- Sb-doped wurtzite AlN with Sb on 8.33% of cation sites, no applied stress, one SQS realization with cell contents Al44Sb4N48, uniformly poled (one domain): r2SCAN (remark: not checked against measurements) elastic modulus C11 353 GPa, elastic modulus C12 135 GPa, elastic modulus C13 97 GPa, elastic modulus C33 348 GPa, elastic modulus C44 95 GPa
- WCl6 adsorbed on bare C54-TiSi2(001), coverage 0.64 per nm², reacted: split into WCl3 (on Si and Ti) and 3 × Cl (on Ti), 3 W-Cl bonds opened: optB88-vdW (remark: not checked against measurements; the thin slab distorts; the surface is metastable, as it has a lower form; other products may be lower) reactive chemisorption energy, gas-phase reference (negative = exothermic) -8.58 eV
- isolated neutral Na–Sr diatomic system, pair energy minus the sum of the isolated-atom energies, lowest state found: scalar-relativistic MP2 (remark: not checked against measurements) energy relative to the separated atoms at R = 2.2 Å 2.885 eV, energy relative to the separated atoms at R = 2.4 Å 1.931 eV, energy relative to the separated atoms at R = 2.6 Å 1.245 eV, energy relative to the separated atoms at R = 2.8 Å 0.759 eV, energy relative to the separated atoms at R = 3 Å 0.431 eV, energy relative to the separated atoms at R = 3.25 Å 0.186 eV
- c-Si, complex of a substitutional gallium dopant and a copper interstitial defect (Ga(Si)–Cu(i)), defect charge of 0: r2SCAN (remark: such values missed their lab check; one k-point can split like atoms by about 0.3 eV; the frozen core may make Si's shifts 10 to 20% too large) initial-state E_B(defective) − E_B(pristine) for Si 2p, averaged over 3 atoms 4.8 Å from the defect center -0.08 eV
- a-InGaZnO4 (low density, 5.24 g/cc), O atom (bonded to 1 In and 2 Ga; 2.99 Å from the defect) at interstitial H (charge -1; as H on metal; nearest metals In at 1.8 Å, In at 2.8 Å, Ga at 3.0 Å, Zn at 3.2 Å and In at 3.3 Å): r2SCAN (remark: not checked against measurements; a learned potential made the glass; usually not the lowest form at this charge; includes a lasting rearrangement of the glass; without the cell's charged background, about 0.2 eV higher per unit of positive charge; with the core hole its sign may differ) O 1s XPS binding energy shift (initial-state approximation) referenced to the mean of all O sites in the defect-free film 0.47 eV, initial-state ΔBE(O 1s) vs. the same atom without the defect 0.00 eV
- polar orthorhombic (Pca21) HfO2 with Al on 6.25% of the cation sites and Ta on 6.25% of the cation sites, stress-free, one quasi-random Hf28Al2Ta2O64 cell: HSE06 (remark: not checked against measurements) B_VRH 188 GPa, shear modulus (Voigt–Reuss–Hill average) 105 GPa
- H/Si0.5Ge0.5(100)-(2×1) at a coverage of one H on each dimer atom, etch step (*Ge)(*GeH)(*Si)SiH + HCl(g) → (*GeH)(*Si)SiHCl + *GeH (HCl breaking the Si-Ge back bond), reacting Si initially bonded to H (1.49 Å), Si (2.36 Å), Ge (2.40 Å) and Ge (2.45 Å), breaking the 2.40 Å bond, cell area 1.22 nm²: RPBE//r²SCAN+rVV10 (remark: not checked against measurements; one random arrangement of the alloy) binding energy of the reactant to the surface (negative if bound) 0.15 eV, ΔE (separated reactants → product) 0.38 eV
- Si3N4(0001) (β phase, NH2: 6.0 nm⁻², NH: 6.0 nm⁻²), C atom (in C8H10O2Ru; bonded to O and Ru; one of 2 alike) of the adsorbed product of the step Ru(dmbd)(CO)3 → Ru(dmbd)(CO)2* + CO (dmbd = 2,3-dimethylbutadiene), coverage = 0.67/nm2: r²SCAN ΔSCF on r²SCAN+rVV10 geometries (remark: its lab check passed, but had no case like this; the product may have lower forms) BE(C 1s) relative to E_vac of the surface prior to adsorption (single-line experimental calibration) 290.45 eV
- dissociation step Al(L)I* → Al(L)* + I* (L = N,N'-dimethylacetamidinate) on the Al/Rh-terminated RhAl(110) slab, Me-amd: N,N'-dimethylacetamidinate: harmonic transition-state theory on r²SCAN+rVV10//rev-vdW-DF2 (remark: the same calculation in rev-vdW-DF2 missed its lab check on barriers; a pose with a barely broken bond is lower) base-10 logarithm of the forward reaction rate constant in s⁻¹ at 200 °C 12.4, base-10 logarithm of the forward reaction rate constant in s⁻¹ at 300 °C 12.4, base-10 logarithm of the forward reaction rate constant in s⁻¹ at 400 °C 12.4
- S in the Σ = 5 (310) symmetric tilt boundary of fcc Cu, tilt axis [001], substitutional at Cu site, 1.24 solute atoms/nm²: r2SCAN min. S-Cu interatomic distance, d_min 2.24 Å, q_Bader(S solute) -0.79 e, grain boundary expansion relative to the clean boundary, measured along the boundary normal 0.04 Å
- tricarbonyl(1,3-cyclohexadiene)ruthenium adsorbed on amorphous SiO2 with 2.1 OSiMe3 and 2.1 OH per nm², adsorbed as the whole molecule, 0.69 per square nanometre: r²SCAN+rVV10 (remark: one small patch, and a learned potential made the glass; the surface is metastable, as it has a lower form) net Bader charge of the adsorbate -0.02 e, shift in the local vacuum level above the surface upon adsorption 0.32 eV
- Bi segregant at the N-terminated Cu(111)/WC-type TaN(0001) coincidence interface, 0.66 nm² of interface per solute atom, surface cell ratio 4:3, relative rotation 30°, residual TaN strain -0.6% / -0.6%: r2SCAN (remark: not checked against measurements; an idealized interface, with no sites tried inside the TaN; the fracture surfaces are metastable) E_seg^FS, solute from a bulk substitutional site in Cu to the Cu fracture surface (negative = binding) -2.78 eV
- non-crystalline Al2O3 with 7.2 surface OH groups per square nanometer, MoO2Cl2 adsorbed on a full inhibitor layer of butyl(dimethylamino)dimethylsilane (bound by SiMe2(nBu)(NMe2) + H* → SiC6H15* + C2H7N; 2.7 per nm²), cell footprint 1.11 nm²: r²SCAN+rVV10 (remark: not checked against measurements; one patch of a glass that a learned potential made; the slab has a lower form) energy of molecular adsorption, with negative values meaning bound -0.47 eV
- gaseous RhF2(OH), name: difluoro(hydroxo)rhodium: binary-encounter-Bethe (BEB) theory on Hartree-Fock orbitals with an ωB97M-V threshold (remark: not checked against measurements; Hartree-Fock's electronic state may differ from DFT's) total electron ionization (EI) cross-section maximum 7.70 Å², position of the maximum in the electron ionisation cross-section 111 eV
- single Ir atom on freestanding graphene containing a C monovacancy at 4% biaxial tension, where the adatom comes to rest: r²SCAN+rVV10 atoms-in-molecules (AIM) charge on Ir 0.49 e, Hirshfeld-partitioned spin magnetization on Ir 0.38 μ_B, total magnetisation 1 μ_B, shortest iridium–carbon distance 1.89 Å
- amorphous In-Ga oxide (In:Ga = 1:2), O atom (bonded to 1 In and 2 Ga; 2.72 Å from the defect) at an O vacancy holding two H (charge +2; as one H on metal and a hydroxyl; the missing O was bonded to 4 Ga; nearest metals Ga at 1.8 Å, Ga at 2.0 Å, Ga at 2.2 Å, Ga at 2.2 Å and Ga at 3.3 Å): HSE06 on r²SCAN geometries (remark: such values missed their lab check; a learned potential made the glass) nuclear quadrupole coupling constant C_Q of ¹⁷O 5.07 MHz
- pristine Ru(0001), 1,2-ethanedithiol adsorbed, cell footprint 1.01 nm²: r²SCAN+rVV10 shortest adsorbate–surface S–Ru distance (S of the adsorbate, Ru of the surface) 2.27 Å, maximum adsorption-induced C–S bond stretching in the molecule 4 %, net Bader charge of the adsorbed molecule -0.10 e
- gaseous SiI3CH2CHCH2, at 10 Pa with 100 Pa N2 as the bath gas: unimolecular rate theory on r²SCAN-D4//PBE0-D3(BJ) (remark: the same calculation in ωB97M-V missed its lab check on main-group rates; faster routes may be missing) upper bound on the total one-step unimolecular decomposition rate constant, as log10(k/s⁻¹), at 100 °C -15.3, upper bound on the total one-step unimolecular decomposition rate constant, as log10(k/s⁻¹), at 200 °C -8.0, upper bound on the total one-step unimolecular decomposition rate constant, as log10(k/s⁻¹), at 300 °C -3.3, upper bound on the total one-step unimolecular decomposition rate constant, as log10(k/s⁻¹), at 400 °C 0.0, lower-limit temperature for total one-step unimolecular decomposition at 0.01 s⁻¹ 335 °C
- the reaction ZnF2* → ZnF* + F* on W(110): optB88-vdW//rev-vdW-DF2 (remark: the same calculation in rev-vdW-DF2 missed its lab check; no saddle, as the path falls straight to the products) peak energy of the proposed reaction pathway with respect to the gaseous reactant -2.73 eV
- P substitutional at the Se site of freestanding single-layer 1T-ZrSe2: r²SCAN+rVV10 with spin–orbit coupling (remark: such values missed their lab check) (-/+) level relative to the valence band maximum -0.15 eV, (-/+) level's depth below the conduction band minimum 0.84 eV, defect level ε(+1/-1) with respect to the vacuum level -5.98 eV
- Ni(CO)4 adsorbed on Ni-terminated δ-Ni2Si(100) (axes b < a < c): r²SCAN+rVV10//rev-vdW-DF2 (remark: the same calculation in rev-vdW-DF2 missed its lab check on binding energies; some starts fell apart, so it may be short-lived) adsorption free energy in the harmonic approximation at 200 °C and 10 Pa -0.92 eV, adsorption free energy in the harmonic approximation at 300 °C and 10 Pa -0.66 eV, adsorption free energy in the harmonic approximation at 400 °C and 10 Pa -0.40 eV
- clean (111) facet of Cu2O, ordered monolayer of the alcohol C18H38O (R-OH → RO* + H*, R = octadecyl, H* on a surface anion), grafting density 4.84 molecules/nm², 3 per simulation cell: optB88-vdW on rev-vdW-DF2 geometries (remark: not checked against measurements; a non-stoichiometric surface may be more stable; not every molecule is bonded to the surface; protons moved, so the layer isn't quite the equation's product; includes a rearrangement of the surface) monolayer formation energy per molecule from the uncoated substrate and the vapor (negative values favorable) -3.16 eV
- thermal ALD of Mo on Mo(321) from Mo(N(CH3)2)4, then NH3, doses: 10 Pa for 2 s then 100 Pa for 10 s, with 5 s purges: a mean-field microkinetic model on RPBE//rev-vdW-DF2 (worse than guessing on published processes) (remark: this model missed its lab check; every site acts as a step edge in the model; the model has no sink for the precursor's carbon, so any that stays limits growth; saturation is unsure, as dense layers rebuild the surface; no growth of Mo, with solid Mo2C favoured; that may be false, as this functional puts deposition too far uphill) net areal density of Mo atoms added per cycle at 100 °C 0.00 atoms/nm², net areal density of Mo atoms added per cycle at 200 °C 0.00 atoms/nm², net areal density of Mo atoms added per cycle at 300 °C 0.00 atoms/nm², net areal density of Mo atoms added per cycle at 400 °C 0.00 atoms/nm²
- amorphous In-Ga-Zn-O (In:Ga:Zn = 3:2:1), Zn atom (bonded to 5 O; 3.52 Å from the defect) at an O vacancy (charge +2; the missing O was bonded to 3 In and 1 Ga; nearest metals Ga at 2.1 Å, In at 2.3 Å, In at 2.4 Å, In at 2.8 Å and Zn at 2.9 Å): HSE06 on r²SCAN geometries (remark: such values missed their lab check; a learned potential made the glass; includes a lasting rearrangement of the glass) ⁶⁷Zn NMR quadrupolar coupling parameter C_Q 26.8 MHz